Formula, Space group, Case, Method, Result
La2NiCu, Amm2, +4.5% shear strain between [100] and [001], WC, DOS near E_F (about ±0.2 eV) 0.950 states/eV per atom; ⟨v_F⟩ 2.819 10⁵ m/s; E_strain 1.899 meV atom⁻¹; shear stress σ_s 0.741 GPa
orthorhombic AlNb4, No. 69, uniaxially strained by +1.5% along [001], DFT-PBEsol, DOS near E_F (about ±0.2 eV) 0.967 states/eV per atom; E_strain 2.100 meV atom⁻¹; stress along the uniaxial loading direction (positive for tension) 2.642 GPa